TaMoFe4 in P-3m1, No. 164, (10-10) slab, slab thickness = 4.0 Å; PET-OMat-S (machine-learned potential); surface energy: 2.84 J/m2
NbRh5In4 in P4/mmm, No. 123, (110) slab, slab thickness = 8.6 Å; HISS; density of states within about 0.2 eV of the Fermi level: 0.408 states/eV per atom